Computed values

## BaZn2SiGe [Imm2], on the lattice of BaZn2AlGe
vdW-DF-C09 results
density of states within about 0.2 eV of the Fermi level: 0.250 states/eV per atom